crystal & space group & case & functional & remark & work function [eV] \\
\hline
hexagonal CaYS$_{2}$(11$\bar{2}$0) slab & P6$_{3}$/mmc & 5.8-Å-thick slab & HSE & - & 2.5 \\
cubic HfPdCuGa(110) slab & F$\bar{4}$3m & 4.4-Å-thick slab & HSE & - & 4.0 \\
tetragonal Mg$_{2}$PtSn(110) slab & P4/mmm & 4.4-Å-thick slab & r²SCAN & doubtful & 3.9 \\
SrMg$_{2}$Ag & - & (001)-oriented slab, roughly 13 Å in thickness, outermost Mg sites occupied by Zn & GGA-PBEsol & - & 3.5 \\